Computed values

monoclinic Co2IrNi3W2 [No. 6] by RPA@r²SCAN (remark: doubtful: it includes the strain energy of another functional's geometry) → energy of mixing from WIr2Co and WNi2Co in the Ama2 structure 1.758 meV/atom
tetragonal Cd2HgS2Te(100) [No. 119], 8.6 Å film by SevenNet-l3i5 (machine-learned potential) → surface energy 0.19 J/m2
orthorhombic AlGa2Hf2(100) [No. 43], 11.6 Å film by BLYP → calculated band gap 0.00 eV
trigonal Cs2I6Th(10-10) [No. 164], 14.5 Å film by GGA-PBEsol → surface energy 0.07 J/m2
Ta2W3Mo4 [P-3m1] by EAM (force field) → volume 16.2 Å³/atom
tetragonal Pd2Ti3(110) [No. 123], 4.0 Å film by GGA-PBEsol → net moment 0.20 μB/atom
tetragonal Ba2MnOS5Sr [No. 107] by HSE → net moment 0.10 μB/atom
BaSO4 [Pnma], (100) surface, 8.8 Å film by GGA-PBEsol → surface energy 0.55 J/m2
hexagonal Al2Cu3Ti [No. 194], neutral vacancy on the Ti sublattice, 48-atom cell by GGA-PBEsol → density of states within about 0.4 eV of the Fermi level 0.472 states/eV per atom
trigonal FeHfO9RuSr3 [No. 156] by GGA-PBEsol → volume 12.0 Å³/atom
BaAlInPo4 [I222] by r²SCAN → transverse speed of sound in a polycrystal 1.387 km/s, elastic Debye temperature 134.3 K
trigonal Cu8InMg3 [No. 156] by HSE → density of states within about 0.4 eV of the Fermi level 0.271 states/eV per atom
monoclinic B3CFeMn3 [No. 6] by DFT-LDA (remark: doubtful: it includes the strain energy of another functional's geometry) → energy of formation -0.24 eV/atom
rhombohedral S8TaZr3 [No. 166], ultrathin sheet, 2 layers by rVV10 → density of states within about 0.2 eV of the Fermi level 0.376 states/eV per atom
galena (PbS) [No. 225], neutral Li interstitial defect, 32-atom cell, Pb-rich by MACE-MPA-0 (machine-learned potential) → defect formation energy -0.68 eV
hexagonal N2SeZr2 [No. 194], Si atom occupying a N lattice site, 1 in 16 by BLYP (remark: doubtful: it includes the strain energy of another functional's geometry) → substitution energy 6.27 eV
Cr2GaC [R3m], (11-20) surface, 4.2 Å film by GGA-PBEsol → surface energy 2.69 J/m2
MgAgP [F-43m], (110) surface, 10.7 Å film by TASK → calculated band gap 1.10 eV
monoclinic Ca2N2S(010) [No. 15], 5.8 Å film by r²SCAN → mean distance to the nearest neighbour 1.993 Å, distance between the film's outermost nuclei 4.857 Å, shortest distance between two atoms 1.180 Å
orthorhombic B4Mn(010) [No. 58], 8.0 Å film by HSE → net moment 0.29 μB/atom
orthorhombic Se2TeZn3 [No. 24] by DFT-LDA → energy of formation -0.41 eV/atom
trigonal MgPb2S2Se(11-20) [No. 156], 6.1 Å film by GGA-PBEsol → electron affinity 4.01 eV
hexagonal ordered Na0.5Li0.5O(11-20) [No. 194], 8.2 Å film by r²SCAN → calculated band gap 2.15 eV
monoclinic Au3BiInSb(010) [No. 11], 4.1 Å film by GGA-PBEsol → mean distance to the nearest neighbour 2.733 Å, distance between the film's outermost nuclei 3.412 Å, shortest distance between two atoms 2.659 Å
Cu2HfSe3 [C2/m], (110) surface, 7.5 Å film by r²SCAN → calculated smallest direct gap 1.321 eV
RhPtNiAl3 [P4mm], neutral Al-on-Pt antisite, 24-atom cell, from the pure elements by HSE (remark: doubtful: it includes the strain energy of another functional's geometry) → defect formation energy 2.22 eV
tetragonal Nb2ScSi2 [No. 127], neutral vacancy on the Nb sublattice, 30-atom cell by HSE → density of states within about 0.4 eV of the Fermi level 0.429 states/eV per atom
tetragonal B2Ir5Sc2Si [No. 127], neutral vacancy on the Sc sublattice, 40-atom cell, from the pure elements by r²SCAN+SOC (remark: doubtful: it includes the strain energy of another functional's geometry) → defect formation energy 3.92 eV
Ti4BTe2 [I4/m], neutral Te vacancy, 28-atom cell by r²SCAN → mean outward shift of the defect site's first shell of neighbours -0.024 Å, largest shift of a host atom 0.234 Å
monoclinic Cl2H3Rb5(010) [No. 12], 4.3 Å film by HSE12s (remark: doubtful: the cells may differ in a second way, such as a distortion that only some of them made, so their differences needn't come from the stated change) → electron affinity 0.77 eV
rhombohedral ordered Cd0.5Hg0.5S(10-10) [No. 166], 7.1 Å film by HSEsol → ionization energy 5.66 eV
tetragonal La2NiY [No. 99], Pt atom occupying a Ni lattice site, 1 in 8 by GGA-PBEsol → density of states within about 0.4 eV of the Fermi level 1.246 states/eV per atom